Calculated properties

Calculations on La2RuAlO6 (P4/mmm) (at 12 GPa) with DFT (PBE) yield a density of states within about 0.2 eV of the Fermi level of 0.336 states/eV per atom.